Computed values

KSc3O5 in Pnma by r²SCAN → bulk modulus 87 GPa
monoclinic Sr₂(AsO₄)Cl in No. 14 by r²SCAN → bulk modulus 31 GPa